DFT results

| crystal | symmetry | theory | exfoliation energy per unit area at the RPA level [meV/Å²] |
|---|---|---|---|
| lithium fluorosulfonate | C2/m | the RPA on parting layers (on PBE's orbitals, with r2SCAN+rVV10's spacing and relaxation) | 7.6 |